Computed values

Calculations on p-type transport in InGeSe (space group R-3m) with r2SCAN with spin–orbit coupling (remark: The undoped crystal's own electrons and holes change the coefficient by 10 μV/K or more up to 10¹⁸ per cm³ at 600 K and up to 10¹⁹ at 900 K, and the second set's often at heavier doping and lower temperature too. Those values hang on the gap, and on giving electrons and holes the same relaxation time. r2SCAN usually makes a gap too narrow. HSE06 gives these bands a gap of 0.72 eV) yield a 300 K Seebeck coefficient when doped to 1e+18 carriers per cubic centimeter of 376 uV/K, a 300 K Seebeck coefficient when doped to 1e+19 carriers per cubic centimeter of 191 uV/K and a 300 K Seebeck coefficient when doped to 1e+20 carriers per cubic centimeter of 63 uV/K.
With r2SCAN with spin–orbit coupling, we obtain for electrons in MgSc2O4 (space group Fd-3m) a 300 K Seebeck coefficient when doped to 1e+18 carriers per cubic centimeter of -547 uV/K, a 300 K Seebeck coefficient when doped to 1e+19 carriers per cubic centimeter of -350 uV/K, a 300 K Seebeck coefficient when doped to 1e+20 carriers per cubic centimeter of -166 uV/K and a 300 K Seebeck coefficient when doped to 1e+21 carriers per cubic centimeter of -48 uV/K.